Relaxed structures from a DFT study of these cases:
- an O vacancy with added H near the interface of amorphous ZrO2 on amorphous Al2O3
- an O vacancy near the interface of amorphous ZrO2 on amorphous Al2O3

They can include metastable forms and reference structures, such as a clean host or a free molecule. Learned potentials proposed many of the starting structures, and made any amorphous part.

A periodic cell (Al52HO157Zr40, charge +3), relaxed in HSE06:
250
Lattice="11 0 0 0 11 0 0 0 23.5601" pbc="T T T"
Al 3.476 7.083 0.002
O 0.708 4.508 0.199
Zr 0.015 6.541 0.226
Zr 4.603 2.186 0.397
Zr 1.067 9.444 0.364
O 3.816 5.358 0.535
O 7.075 7.254 0.476
O 2.27 0.123 0.554
O 9.579 3.092 0.553
Zr 8.103 1.789 0.79
Zr 8.022 8.891 1.017
O 10.027 8.243 1.055
Zr 4.482 9.962 1.092
O 8.565 10.931 1.401
O 1.458 7.59 1.524
O 4.335 7.688 1.478
O 7.4 4.992 1.569
O 0.845 1.937 1.659
O 6.304 9.775 1.74
Zr 5.341 5.691 1.949
O 4.358 0.974 1.968
O 4.988 3.587 2.011
O 10.205 5.804 2.128
Zr 0.026 3.78 2.199
O 0.653 9.902 2.338
O 6.968 1.582 2.573
Zr 2.036 0.535 2.687
O 3.264 9.769 2.748
Zr 10.693 8.085 3.038
O 8.518 8.926 3.089
O 1.54 4.227 3.313
Zr 8.342 5.356 3.325
Zr 2.955 7.815 3.251
O 3.888 6.042 3.42
O 6.658 6.681 3.389
Zr 7.541 10.775 3.405
Zr 5.22 2.302 3.543
O 9.503 3.618 3.571
O 3.276 1.58 3.995
O 9.146 0.79 4.14
O 6.986 3.936 4.143
O 1.266 7.093 4.082
O 1.03 0.704 4.449
O 9.434 6.967 4.374
O 6.105 9.58 4.386
O 4.45 3.795 4.671
Zr 2.728 4.852 4.757
Zr 7.515 7.958 4.818
Zr 8.405 2.533 5.006
O 10.903 8.983 4.955
O 6.586 1.467 5.173
O 3.541 8.301 5.343
Zr 10.439 10.857 5.47
O 8.467 9.789 5.58
O 7.568 6.025 5.681
Zr 2.462 1.369 5.811
Zr 5.92 4.719 5.856
O 1.966 3.304 6.028
Zr 10.958 7.139 6.046
Zr 4.958 9.605 6.074
O 4.301 0.526 6.175
O 10.019 1.947 6.286
O 10.229 5.154 6.329
O 4.223 5.844 6.266
O 1.665 5.865 6.31
O 7.679 3.554 6.641
O 6.595 8.391 6.624
O 1.406 10.986 6.838
O 4.996 3.299 7.079
Zr 3.094 7.252 7.144
Zr 5.898 1.543 7.388
Zr 0.666 4.165 7.399
O 1.203 8.172 7.376
Zr 8.469 5.354 7.475
Zr 7.936 9.752 7.529
O 10.04 10.443 7.491
O 9.46 7.398 7.569
O 7.888 0.861 7.784
O 5.919 10.452 7.83
O 6.377 5.419 7.916
O 3.827 9.001 7.905
Zr 9.763 1.553 8.271
O 0.883 2.329 8.438
O 9.742 3.765 8.471
Zr 0.906 9.944 8.456
O 4.111 1.224 8.746
O 0.749 5.652 8.767
O 2.995 3.97 8.866
Zr 5.016 4.36 8.859
O 6.193 2.723 9.244
O 3.724 6.488 9.199
Zr 4.399 10.235 9.446
O 8.589 5.822 9.498
O 8.545 9.215 9.451
O 2.318 10.8 9.65
O 10.718 0.288 9.676
Zr 2.433 1.978 9.71
Zr 9.694 7.465 9.845
O 8.868 2.074 10.129
Zr 2.092 5.46 10.144
O 0.567 8.444 10.165
O 5.838 8.617 10.178
O 6.065 0.107 10.52
Zr 9.372 4.174 10.48
Zr 6.938 1.889 10.891
O 1.791 3.713 10.9
O 4.962 4.837 10.948
Zr 4.63 7.214 10.944
O 10.616 5.833 11.129
O 3.496 8.983 11.063
Zr 7.392 9.575 11.106
O 7.595 4.023 11.384
Zr 10.316 0.906 11.505
O 3.836 1.988 11.468
H 4.001 2.925 11.635
O 8.67 7.856 11.566
O 1.357 1.431 11.73
O 8.251 0.434 11.933
O 10.355 3.004 11.927
O 2.832 6.543 11.866
Zr 1.56 8.906 11.91
Al 6.267 4.903 12.141
O 6.277 6.671 12.139
Al 1.046 3.272 12.387
O 10.974 10.126 12.366
Al 2.795 1.277 12.88
O 6.525 2.114 12.865
Al 10.735 6.125 12.871
Al 7.667 7.344 13.051
O 7.169 9.12 13.077
O 0.873 7.465 13.189
O 0.848 4.821 13.316
O 2.112 10.509 13.446
O 9.01 5.994 13.474
Al 8.142 1.359 13.581
O 4.262 0.61 13.71
O 2.232 2.834 13.659
O 9.921 0.927 13.767
Al 2.578 6.615 13.753
O 6.565 4.61 13.896
O 3.384 8.22 14.043
Al 0.326 10.75 14.136
Al 5.613 1.54 14.27
O 8.69 2.899 14.369
Al 8.272 4.583 14.357
O 4.349 5.874 14.359
Al 3.613 10.037 14.445
O 7.022 0.477 14.676
Al 6.88 9.693 14.727
O 6.854 7.281 14.795
Al 1.543 4.101 14.93
Al 4.866 7.548 15.011
Al 10.244 2.187 15.146
O 5.208 9.391 15.127
O 0.818 1.197 15.215
Al 5.315 4.631 15.196
O 1.997 5.843 15.306
O 10.736 9.687 15.399
O 5.198 2.815 15.456
O 10.824 3.874 15.548
O 8.163 9.211 15.834
O 8.369 5.222 16.011
O 3.143 10.855 15.968
Al 8.139 7.386 16.099
O 2.398 3.207 16.231
Al 2.194 1.368 16.273
O 9.918 7.11 16.311
O 9.492 1.246 16.431
Al 9.246 10.442 16.572
Al 10.201 5.229 16.664
O 4.331 7.3 16.684
Al 0.005 8.487 16.678
O 5.748 4.872 16.975
Al 2.212 6.295 17.027
Al 5.444 2.484 17.278
O 1.585 7.975 17.352
Al 4.205 10.469 17.368
O 5.28 0.806 17.531
O 7.19 2.899 17.484
Al 7.535 4.705 17.524
O 0.644 5.6 17.587
O 7.287 7.143 17.639
Al 8.412 1.679 17.733
O 10.298 9.722 17.815
O 7.956 10.995 17.804
Al 5.537 7.633 17.908
O 2.449 1.541 17.98
Al 2.497 3.401 18.022
O 9.517 4.424 18.137
O 3.108 5.224 18.117
O 5.436 9.368 18.102
O 4.339 3.201 18.549
O 2.843 10.111 18.47
Al 4.815 5.001 18.616
Al 2.023 8.673 18.934
Al 6.785 10.265 18.853
O 1.085 3.582 19.126
O 9.048 2.065 19.292
Al 0.068 5.085 19.255
O 7.516 5.128 19.256
O 5.252 6.613 19.294
Al 7.935 6.98 19.439
Al 10.605 10.406 19.429
Al 2.548 0.548 19.533
O 7.56 8.859 19.628
O 9.666 6.854 19.683
O 0.739 0.686 19.773
Al 8.736 3.839 19.771
O 0.567 9.001 19.877
O 2.947 7.935 20.215
O 6.607 0.422 20.261
O 1.029 6.238 20.273
Al 0.864 2.38 20.408
O 5.227 4.456 20.433
O 2.633 2.061 20.494
Al 3.877 3.25 20.631
O 9.349 10.792 20.562
Al 8.175 1.276 20.689
Al 10.916 7.562 20.659
O 10.192 4.179 20.754
O 3.634 10.665 20.802
O 7.727 3.023 21.005
Al 5.693 6.082 21.12
Al 2.609 6.324 21.067
O 7.21 6.996 21.142
Al 5.198 0.28 21.438
O 2.887 4.552 21.399
Al 7.181 8.734 21.352
Al 3.884 8.91 21.397
O 4.971 2.237 21.622
O 5.585 9.375 21.636
Al 6.31 3.457 21.843
O 4.308 6.944 21.908
O 0.386 2.421 22.139
Al 9.46 10.648 22.313
O 0.069 8.054 22.364
O 8.41 1.039 22.473
O 6.381 5.075 22.526
Al 10.296 3.852 22.594
O 8.335 9.307 22.563
O 1.973 6.388 22.797
O 9.4 5.505 22.965
O 3.114 8.881 23.106
O 0.012 10.927 23.059
O 5.046 0.305 23.217
Al 2.469 4.537 23.169
Al 1.225 1.526 23.483
O 6.526 2.695 23.501
O 2.732 2.761 23.465
Al 7.707 5.714 23.489

A periodic cell (Al52HO157Zr40, charge +2, net moment 1 μB), relaxed in HSE06:
250
Lattice="11 0 0 0 11 0 0 0 23.5601" pbc="T T T"
Al 3.471 7.071 0.008
O 0.709 4.497 0.202
Zr 0.017 6.531 0.24
Zr 4.609 2.191 0.399
Zr 1.064 9.436 0.372
O 2.271 0.111 0.545
O 3.814 5.346 0.537
O 7.081 7.243 0.493
O 9.579 3.084 0.565
Zr 8.101 1.773 0.788
Zr 8.027 8.886 1.024
O 10.035 8.233 1.069
Zr 4.487 9.958 1.087
O 8.573 10.915 1.372
O 1.477 7.573 1.514
O 4.342 7.67 1.478
O 7.401 4.981 1.589
O 0.853 1.927 1.657
O 6.302 9.768 1.744
O 4.338 0.973 1.957
O 4.99 3.58 2.007
Zr 5.346 5.682 1.964
O 10.215 5.79 2.139
Zr 0.024 3.763 2.205
O 0.669 9.887 2.34
O 6.949 1.554 2.534
Zr 2.051 0.523 2.689
O 3.274 9.755 2.739
Zr 10.699 8.062 3.059
O 8.504 8.913 3.094
Zr 2.963 7.799 3.236
O 1.557 4.203 3.297
Zr 8.338 5.335 3.362
O 3.9 6.033 3.443
O 6.647 6.663 3.406
Zr 7.527 10.765 3.427
Zr 5.238 2.288 3.544
O 9.509 3.602 3.581
O 3.335 1.496 4.028
O 9.16 0.77 4.09
O 6.98 3.886 4.131
O 1.289 7.07 4.068
O 1.027 0.726 4.417
O 9.434 6.954 4.375
O 6.098 9.554 4.395
O 4.443 3.782 4.662
Zr 2.704 4.833 4.766
Zr 7.521 7.945 4.835
O 10.909 8.958 4.949
Zr 8.433 2.477 5.002
O 6.608 1.378 5.109
O 3.571 8.306 5.339
Zr 10.456 10.848 5.466
O 7.594 5.955 5.645
O 8.473 9.79 5.564
Zr 2.457 1.365 5.814
Zr 5.934 4.691 5.841
O 1.933 3.294 6.005
Zr 10.939 7.11 6.087
Zr 4.997 9.647 6.108
O 4.268 0.538 6.321
O 9.995 1.895 6.26
O 10.245 5.14 6.32
O 4.224 5.788 6.343
O 1.675 5.872 6.313
O 7.576 3.443 6.636
O 6.618 8.383 6.63
O 1.371 10.971 6.773
O 4.898 3.264 7.073
Zr 3.107 7.29 7.065
O 1.233 8.175 7.373
Zr 6.029 1.605 7.464
Zr 0.719 4.159 7.487
Zr 8.489 5.276 7.483
O 9.438 7.388 7.537
Zr 7.987 9.743 7.539
O 10.065 10.412 7.481
O 7.947 0.846 7.805
O 5.981 10.475 7.832
O 6.371 5.373 7.876
O 3.92 8.934 7.908
Zr 9.838 1.531 8.316
O 9.735 3.75 8.403
O 0.893 2.316 8.474
Zr 0.945 9.962 8.461
O 2.715 4.157 8.686
Zr 4.85 4.391 8.711
O 0.577 5.773 8.763
O 4.443 1.277 8.976
O 6.317 2.939 9.186
O 3.779 6.418 9.378
O 8.584 9.172 9.438
O 2.434 10.881 9.448
O 8.614 5.788 9.472
Zr 4.453 10.221 9.45
O 10.773 0.191 9.696
Zr 2.569 2.097 9.778
Zr 9.722 7.399 9.819
O 9.095 2.067 10.137
Zr 1.931 5.62 10.15
O 0.649 8.392 10.177
O 5.85 8.63 10.184
Zr 9.292 4.075 10.515
O 6.026 0.05 10.63
Zr 5.674 1.997 10.852
O 2.115 3.873 11.03
Zr 4.59 7.379 11.02
O 10.69 5.829 11.137
O 3.47 9.071 11.093
Zr 7.503 9.659 11.118
O 4.937 4.317 11.251
Zr 10.314 0.986 11.475
O 3.806 1.693 11.488
O 7.667 4.181 11.548
O 8.66 7.809 11.548
H 4.028 4.165 11.561
O 1.368 1.52 11.7
O 8.341 0.338 11.941
O 10.445 3.118 11.945
O 2.826 6.566 11.904
Zr 1.512 8.905 11.969
O 6.182 6.585 12.144
Al 6.284 4.83 12.323
Al 1.144 3.324 12.375
O 10.987 10.123 12.365
O 6.417 2.133 12.817
Al 2.783 1.242 12.896
Al 10.73 6.109 12.883
Al 7.634 7.311 13
O 7.113 9.07 13.038
O 0.837 7.469 13.243
O 0.943 4.878 13.333
Al 8.083 1.389 13.415
O 9.017 5.999 13.508
O 2.103 10.519 13.476
O 9.947 0.98 13.713
O 2.243 2.82 13.695
O 4.241 0.615 13.807
Al 2.52 6.584 13.773
O 6.564 4.592 14.044
O 3.367 8.198 14.053
Al 0.299 10.773 14.123
Al 5.609 1.552 14.287
O 8.655 2.883 14.318
Al 8.296 4.573 14.375
O 4.327 5.827 14.382
Al 3.606 10.029 14.476
O 7.029 0.482 14.602
Al 6.867 9.7 14.676
O 6.837 7.255 14.78
Al 1.54 4.095 14.948
Al 4.854 7.522 15.005
Al 10.211 2.187 15.098
O 5.207 9.37 15.118
O 0.797 1.193 15.238
Al 5.277 4.608 15.276
O 1.988 5.837 15.353
O 10.708 9.698 15.387
O 5.183 2.781 15.532
O 10.796 3.885 15.517
O 8.138 9.216 15.806
O 8.379 5.203 16.037
O 3.127 10.831 16.011
Al 8.123 7.391 16.076
Al 2.176 1.359 16.283
O 2.375 3.202 16.26
O 9.903 7.118 16.318
O 9.473 1.256 16.407
Al 9.227 10.449 16.545
Al 10.192 5.231 16.67
O 4.311 7.275 16.684
Al 10.989 8.497 16.669
O 5.736 4.876 17.025
Al 2.208 6.296 17.053
Al 5.442 2.442 17.339
O 1.565 7.976 17.363
Al 4.172 10.459 17.411
O 7.181 2.894 17.524
Al 7.522 4.707 17.538
O 5.292 0.763 17.647
O 0.634 5.596 17.602
O 7.276 7.139 17.626
Al 8.425 1.682 17.73
O 7.944 0.004 17.789
O 10.283 9.735 17.803
Al 5.524 7.614 17.9
O 2.459 1.528 17.994
Al 2.489 3.391 18.042
O 3.097 5.216 18.15
O 5.401 9.341 18.1
O 9.524 4.415 18.155
O 2.813 10.101 18.504
O 4.329 3.189 18.583
Al 4.806 4.996 18.647
Al 6.736 10.295 18.818
Al 1.992 8.662 18.951
O 1.075 3.57 19.136
O 9.063 2.053 19.294
Al 0.059 5.073 19.26
O 7.517 5.136 19.265
O 5.244 6.613 19.302
Al 7.92 6.997 19.43
Al 10.585 10.404 19.423
Al 2.532 0.542 19.555
O 7.529 8.879 19.601
O 9.647 6.863 19.69
O 0.723 0.681 19.778
Al 8.733 3.833 19.773
O 0.538 8.996 19.884
O 2.928 7.93 20.228
O 6.599 0.416 20.267
O 1.012 6.234 20.279
Al 0.845 2.373 20.419
O 2.615 2.055 20.512
O 5.22 4.459 20.45
Al 3.867 3.242 20.639
O 9.336 10.779 20.565
Al 8.17 1.265 20.682
Al 10.896 7.556 20.671
O 10.185 4.168 20.766
O 3.626 10.663 20.817
O 7.706 3.01 20.98
Al 5.698 6.089 21.128
Al 2.597 6.316 21.071
O 7.201 7.019 21.132
Al 7.175 8.757 21.33
Al 5.194 0.277 21.444
O 2.876 4.545 21.399
Al 3.877 8.902 21.404
O 4.966 2.235 21.623
O 5.575 9.374 21.642
Al 6.307 3.459 21.84
O 4.303 6.938 21.91
O 0.378 2.412 22.15
Al 9.453 10.644 22.32
O 0.063 8.041 22.373
O 8.414 1.045 22.464
O 6.401 5.078 22.522
Al 10.295 3.844 22.609
O 8.326 9.303 22.559
O 1.969 6.378 22.799
O 9.4 5.495 22.977
O 3.115 8.87 23.111
O 0.011 10.915 23.055
O 5.062 0.308 23.221
Al 2.467 4.528 23.174
Al 1.23 1.515 23.486
O 6.532 2.698 23.492
O 2.735 2.753 23.46
Al 7.712 5.702 23.515

A periodic cell (Al52HO157Zr40, charge +1), relaxed in HSE06:
250
Lattice="11 0 0 0 11 0 0 0 23.5601" pbc="T T T"
Al 3.471 7.085 0.016
O 0.723 4.508 0.198
Zr 0.023 6.543 0.244
Zr 4.642 2.219 0.408
Zr 1.076 9.45 0.376
O 2.287 0.121 0.547
O 3.819 5.367 0.541
O 7.054 7.237 0.525
O 9.6 3.106 0.567
Zr 8.121 1.782 0.764
Zr 8.009 8.899 1.031
O 10.009 8.232 1.067
Zr 4.473 9.978 1.087
O 8.571 10.918 1.359
O 1.454 7.593 1.52
O 4.331 7.695 1.49
O 7.42 4.992 1.591
O 0.867 1.943 1.651
O 6.287 9.784 1.749
O 4.314 0.998 1.966
O 5.014 3.61 1.996
Zr 5.373 5.718 1.958
O 10.221 5.785 2.131
Zr 0.023 3.776 2.199
O 0.66 9.916 2.333
O 6.907 1.562 2.428
Zr 2.068 0.559 2.692
O 3.269 9.78 2.753
Zr 10.705 8.106 3.042
O 8.498 8.938 3.097
O 1.556 4.217 3.309
Zr 2.987 7.827 3.288
Zr 8.351 5.354 3.367
O 6.65 6.678 3.398
Zr 7.497 10.816 3.412
Zr 5.248 2.309 3.537
O 3.911 6.056 3.459
O 9.517 3.61 3.577
O 3.306 1.593 4.015
O 9.185 0.77 4.052
O 6.989 3.888 4.11
O 1.288 7.093 4.071
O 1.056 0.715 4.438
O 9.461 6.975 4.358
O 6.097 9.555 4.397
O 4.464 3.83 4.645
Zr 2.715 4.836 4.757
Zr 7.528 7.985 4.828
O 6.67 1.345 4.924
O 10.916 8.98 4.94
Zr 8.434 2.477 4.984
O 3.589 8.292 5.348
Zr 10.448 10.863 5.453
O 7.632 5.978 5.598
O 8.474 9.804 5.575
Zr 2.486 1.369 5.827
Zr 5.972 4.706 5.817
O 1.958 3.3 6.022
Zr 10.969 7.101 6.029
Zr 4.979 9.643 6.121
O 4.334 0.562 6.211
O 9.989 1.883 6.254
O 10.289 5.113 6.303
O 1.694 5.879 6.299
O 4.25 5.768 6.487
O 7.658 3.508 6.598
O 6.616 8.404 6.636
O 1.411 10.976 6.805
O 5.006 3.281 7.024
Zr 3.067 7.295 7.158
O 1.181 8.182 7.348
Zr 0.728 4.16 7.483
Zr 8.522 5.274 7.456
O 9.472 7.332 7.535
Zr 7.933 9.805 7.539
O 10.042 10.443 7.474
Zr 5.871 1.605 7.639
O 7.871 0.898 7.785
O 6.45 5.427 7.822
O 3.814 9.051 7.905
O 5.922 10.461 7.885
Zr 9.779 1.533 8.302
O 0.88 2.285 8.443
O 9.749 3.731 8.432
Zr 0.916 9.957 8.452
Zr 4.843 4.616 8.641
O 2.784 4.102 8.721
O 0.608 5.772 8.746
O 4.14 1.235 8.797
O 3.545 6.62 9.157
O 6.017 2.906 9.309
O 8.552 9.194 9.398
O 8.608 5.743 9.473
Zr 4.383 10.224 9.527
O 2.312 10.826 9.608
O 10.727 0.212 9.675
Zr 9.792 7.345 9.704
Zr 2.437 2.01 9.764
O 8.986 2.022 10.128
O 0.634 8.393 10.144
Zr 1.945 5.583 10.165
O 5.852 8.63 10.22
Zr 9.176 4.013 10.525
O 6.038 0.123 10.614
O 5.011 5.183 10.615
O 1.904 3.793 10.923
Zr 4.648 7.222 10.942
O 10.675 5.798 11.096
O 3.489 9.049 11.094
Zr 7.496 9.626 11.094
Zr 5.841 2.079 11.156
O 3.846 1.73 11.357
O 7.432 3.967 11.447
O 8.739 7.8 11.405
Zr 10.289 0.932 11.475
O 1.359 1.5 11.651
O 10.353 3.061 11.941
O 2.799 6.632 11.874
Zr 1.548 8.908 11.916
O 8.383 0.235 12.005
Al 6.029 4.798 12.178
O 6.241 6.587 12.204
H 4.975 3.555 12.331
Al 1.064 3.295 12.356
O 0.017 10.119 12.358
Al 7.792 7.197 12.745
Al 2.837 1.3 12.823
Al 10.745 6.097 12.831
O 6.608 1.949 13.002
O 7.281 8.88 13.097
O 0.815 7.462 13.196
O 0.884 4.837 13.312
O 8.996 5.958 13.439
Al 8.196 1.28 13.542
O 2.112 10.624 13.454
O 4.313 0.622 13.675
O 10.025 0.976 13.744
O 2.189 2.795 13.66
Al 2.515 6.659 13.758
O 6.57 4.619 13.987
O 3.172 8.341 14.142
Al 0.351 10.769 14.144
Al 8.271 4.507 14.349
O 4.304 6.085 14.287
Al 5.689 1.413 14.426
O 8.71 2.843 14.388
Al 3.597 10.13 14.418
O 7.167 0.331 14.706
Al 6.925 9.592 14.667
Al 1.566 4.103 14.918
O 5.214 9.403 14.974
Al 4.647 7.708 15.057
Al 10.28 2.169 15.164
Al 5.646 5.408 15.245
O 6.508 7.055 15.22
O 0.841 1.16 15.316
O 1.997 5.845 15.312
O 10.683 9.68 15.373
O 10.833 3.877 15.539
O 5.183 2.31 15.778
O 8.122 9.075 15.843
O 8.362 5.193 16.019
O 3.262 10.894 16.005
O 2.383 3.229 16.246
Al 8.096 7.29 16.167
Al 2.282 1.409 16.258
O 9.901 7.073 16.325
O 9.489 1.225 16.434
Al 9.171 10.411 16.546
Al 10.231 5.22 16.665
O 4.152 7.267 16.726
Al 10.965 8.481 16.661
O 5.786 4.971 17.02
Al 2.275 6.317 17.022
O 1.537 7.975 17.358
Al 5.465 2.289 17.472
Al 4.163 10.459 17.476
O 7.18 2.887 17.636
Al 7.543 4.7 17.581
O 0.677 5.591 17.592
Al 8.443 1.672 17.749
O 7.31 7.092 17.729
O 7.898 0.007 17.767
O 10.245 9.711 17.8
Al 5.521 7.545 17.863
O 2.551 1.537 17.981
Al 2.526 3.41 18.018
O 5.412 9.274 17.952
O 5.304 0.655 18.084
O 9.533 4.425 18.149
O 3.119 5.207 18.147
O 2.785 10.093 18.503
O 4.358 3.192 18.618
Al 4.829 4.98 18.639
Al 6.632 10.352 18.795
Al 1.981 8.644 18.943
O 1.104 3.557 19.119
Al 0.107 5.062 19.245
O 9.111 2.034 19.308
O 7.543 5.125 19.32
O 5.229 6.604 19.305
Al 10.594 10.403 19.404
Al 2.552 0.553 19.547
Al 7.913 7.018 19.476
O 7.447 8.92 19.592
O 0.736 0.69 19.739
O 9.632 6.913 19.724
Al 8.755 3.823 19.782
O 0.545 9.004 19.884
O 2.929 7.937 20.228
O 1.016 6.244 20.276
O 6.647 0.386 20.358
Al 0.85 2.372 20.41
O 2.618 2.052 20.526
O 5.234 4.463 20.469
Al 3.873 3.244 20.634
O 9.365 10.756 20.57
Al 8.203 1.249 20.695
Al 10.9 7.571 20.681
O 10.22 4.165 20.756
O 3.639 10.666 20.809
O 7.731 2.996 20.982
Al 5.7 6.101 21.134
Al 2.605 6.324 21.07
O 7.183 7.063 21.157
Al 7.151 8.814 21.319
O 2.88 4.553 21.396
Al 3.869 8.911 21.411
Al 5.199 0.292 21.464
O 4.972 2.242 21.622
O 5.551 9.383 21.701
Al 6.32 3.471 21.813
O 4.299 6.945 21.915
O 0.396 2.417 22.148
Al 9.476 10.624 22.323
O 0.072 8.061 22.381
O 8.478 1.053 22.464
O 6.42 5.088 22.518
Al 10.316 3.853 22.606
O 8.313 9.313 22.566
O 1.973 6.39 22.798
O 9.409 5.507 22.967
O 0.032 10.921 23.05
O 3.104 8.88 23.116
O 5.066 0.334 23.239
Al 2.482 4.54 23.174
Al 1.256 1.529 23.482
O 6.558 2.71 23.461
O 2.758 2.767 23.465
Al 7.721 5.715 23.517
